First-principles data

Nb1 Ru3 (Pmm2, #25), on the lattice of MoRu3 by DFT-r2SCAN -> density of states within about 0.2 eV of the Fermi energy 1.061 states/eV per atom, mean magnitude of the group velocity on the Fermi surface 3.776 10⁵ m/s, unscreened plasma energy averaged over polarisation directions 6.418 eV, orientationally averaged ρλ figure of merit 5.797 10⁻¹⁶ Ω m²
Hf4 In1 Rh1 (P4/mmm, #123), -2.4% biaxial strain in the (001) plane by DFT-HSE06 -> density of states within about 0.2 eV of the Fermi energy 0.393 states/eV per atom, E_strained − E_unstrained -1.390 meV atom⁻¹, average in-plane stress (tensile positive) -0.490 GPa
O2 Pb1 V1 (R-3m, #166), +1% uniaxial strain along [11-20] by DFT-HSE06 (remark: doubtful: the cells may be in different spin or electronic states, so their differences needn't come from the stated change) -> density of states within about 0.2 eV of the Fermi energy 0.100 states/eV per atom, spin polarization around the Fermi energy 24.72 %, E_strained − E_unstrained -5.918 meV atom⁻¹, uniaxial stress (tension positive) -1.216 GPa
C4 Hf2 Ta1 V1 (Cmmm, #65), on the lattice of Hf2TaNbC4 by TPSS -> density of states within about 0.2 eV of the Fermi energy 0.439 states/eV per atom
C1 N4 Ti2 V3 (P-6m2, #187), on the lattice of Ti2Nb3CN4 by rev-vdW-DF2 -> density of states within about 0.2 eV of the Fermi energy 0.580 states/eV per atom, spin polarization around the Fermi energy 28.74 %, maximum site-projected spin moment 0.469 Bohr magnetons
Ga1 Ti2 Zn1 (I4/mmm, #139) by DFT-HSE06 -> density of states within about 0.2 eV of the Fermi energy 0.611 states/eV per atom, mean magnitude of the group velocity on the Fermi surface 3.993 10⁵ m/s, isotropic shear modulus μ (Hill approximation) 52.09 GPa, Hill Young's modulus EH 136.9 GPa, stiffness matrix element C11 198.2 GPa, stiffness matrix element C12 69.52 GPa
3R-NbSe₂, +1% biaxial strain in the (0001) plane, other dimensions held by HSE12s -> density of states within about 0.2 eV of the Fermi energy 0.803 states/eV per atom, mean magnitude of the group velocity on the Fermi surface 2.647 10⁵ m/s
RuNi2Cu (P-6m2), -0.5% biaxial strain in the (11-20) plane by MN12-L -> density of states within about 0.2 eV of the Fermi energy 0.871 states/eV per atom, mean magnitude of the group velocity on the Fermi surface 3.872 10⁵ m/s